Calculated properties

UMg2Li2S6 in C2/m | r2SCAN | distance to the next valence band: 0.34 eV
Na2ZnP2O7 in P42/mnm | r2SCAN | distance to the next valence band: 0.11 eV
V2PdO6 in C2/m | r2SCAN | distance to the next valence band: 0.71 eV
LaBN2 in R-3c | r2SCAN | distance to the next valence band: 0.00 eV
BaHfP2O8 in P-3m1 | r2SCAN | distance to the next valence band: 0.00 eV
InK2AsCl6 in R3 | r²SCAN+rVV10 | distance to the next valence band: 2.76 eV
NaYSnCl6 in P-31c | r²SCAN+rVV10 | distance to the next valence band: 0.50 eV
Tl2UO8Te2 in P21/c | r²SCAN+rVV10 | distance to the next valence band: 0.00 eV